Calculated properties

When cubic Ta2ZnN4 in Fd-3m is calculated with HSE06 hybrid DFT, the theoretical lowest direct bandgap is 1.13 eV, the theoretical SOC-corrected band gap is 1.10 eV and the theoretical E_g^dir (with SOC) is 1.10 eV.

When NbPt9Al2 in P4/mmm is calculated with r2SCAN meta-GGA, the average QTAIM atomic volume of Nb is 11.3 Å3, the average QTAIM atomic volume of Pt is 17.6 Å3 and the average QTAIM atomic volume of Al is 5.5 Å3.

We ran r²SCAN+rVV10 on monoclinic EuKPS4 in P21/m and found that its μ_Eu is 6.83 μ_B.

When HfZr3Si4 in Pm is calculated with r2SCAN meta-GGA, the Bader partial charge averaged over Hf sites is 1.36 e, the Bader partial charge averaged over Zr sites is 1.34 e and the Bader partial charge averaged over Si sites is -1.35 e.